Simulation summary

When a cubic TiN(100)/tetragonal BaCu$_{2}$O$_{2}$(101) junction, lattice match 2 is calculated with r2SCAN+rVV10, the shortest nearest-neighbour distance across the interface is 1.81 Å and the potential step due to the interface dipole is 1.62 eV.
We ran r2SCAN+rVV10 on a trigonal TiSe$_{2}$(0001)/monoclinic BaBiO$_{3}$(001) junction and found that its shortest nearest-neighbour distance across the interface is 3.19 Å and its potential step due to the interface dipole is 2.10 eV.
When a cubic CaTe(100)/6H SiC(0001)B junction is calculated with r2SCAN+rVV10, the shortest nearest-neighbour distance across the interface is 2.22 Å.
We ran r2SCAN+rVV10 on a cubic Ir(111)/hexagonal CdSe(10$\bar{1}$0) junction and found that its shortest nearest-neighbour distance across the interface is 2.49 Å and its potential step due to the interface dipole is 0.794 eV.
When Fm-3m Pt(110) on P6222 CrSi2(10-10) is calculated with r2SCAN+rVV10, the shortest nearest-neighbour distance across the interface is 2.26 Å.
When a cubic Fe(110)/tetragonal CuInSe$_{2}$(110) junction is calculated with r2SCAN+rVV10, the shortest nearest-neighbour distance across the interface is 2.40 Å and the potential step due to the interface dipole is 0.374 eV.
When a W(100) (Im$\bar{3}$m)/trigonal HfS$_{2}$(0001) junction, lattice match 2 is calculated with r2SCAN+rVV10, the shortest nearest-neighbour distance across the interface is 2.38 Å and the potential step due to the interface dipole is -0.814 eV.
We ran r2SCAN+rVV10 on a hexagonal Zr$_{5}$Al$_{3}$C(10$\bar{1}$1)/trigonal Sm$_{2}$O$_{2}$Se(01$\bar{1}$1) junction and found that its shortest nearest-neighbour distance across the interface is 1.82 Å and its potential step due to the interface dipole is 0.849 eV.